Calculated properties

crystal, system, functional, remark, maximum O recoil energy in the slab [eV]
"initially bare TiN(100), after adding 8.4 O per nm²", "one impact of a neutral 25 eV Ar atom, incident along the normal, on a line that passes 1.91 Å from O 0.2 Å above the top and 0.89 Å from N 2.0 Å below the top, slab at 0 K", r²SCAN molecular dynamics, "one trajectory, not a mean", 0.65